With PBEsol+DMFT, we obtain for Hf3Cr3AsP2 (P-62m) a maximum dynamically screened moment of a d shell in the paramagnetic state of 0.421 Bohr magnetons, a maximum equal-time d-shell moment of 1.968 Bohr magnetons and a quasiparticle mass enhancement of 1.371.
Calculations on orthorhombic intermetallic FePt2Mn (Cmmm) with PBEsol+DMFT yield a maximum dynamically screened moment of a d shell in the paramagnetic state of 3.900 Bohr magnetons and a maximum equal-time d-shell moment of 4.012 Bohr magnetons.
With PBEsol+DMFT, we obtain for Mn3Co5Ni2 (P4/mmm) (remark: not the ground state) a maximum dynamically screened moment of a d shell in the paramagnetic state of 2.354 Bohr magnetons and a maximum equal-time d-shell moment of 2.892 Bohr magnetons.
With PBEsol+DMFT, we obtain for tetragonal intermetallic FePt2 (I4/mmm) a maximum dynamically screened moment of a d shell in the paramagnetic state of 2.594 Bohr magnetons and a maximum equal-time d-shell moment of 2.824 Bohr magnetons.
With PBEsol+DMFT, we obtain for neutral v_O (site 1 of 8) in monoclinic CaLa3Ti4O12 (calcium lanthanum titanium oxide) (Pm) (supercell size: 40 atoms) a maximum dynamically screened moment of a d shell in the paramagnetic state of 0.416 Bohr magnetons and a maximum equal-time d-shell moment of 1.348 Bohr magnetons.
Calculations on tetragonal Y2Ni4AuAs3 (yttrium nickel gold arsenide) (P-4m2) with PBEsol+DMFT yield a maximum dynamically screened moment of a d shell in the paramagnetic state of 0.067 Bohr magnetons and a maximum equal-time d-shell moment of 0.991 Bohr magnetons.
Calculations on neutral Cr_Ni in tetragonal BaCrNiAs2 (barium chromium nickel arsenide) (I-4m2) (supercell size: 25 atoms) with PBEsol+DMFT yield a maximum dynamically screened moment of a d shell in the paramagnetic state of 3.140 Bohr magnetons and a maximum equal-time d-shell moment of 3.518 Bohr magnetons.
With PBEsol+DMFT, we obtain for CaCuO2 (P4/mmm) a maximum dynamically screened moment of a d shell in the paramagnetic state of 0.217 Bohr magnetons and a maximum equal-time d-shell moment of 0.788 Bohr magnetons.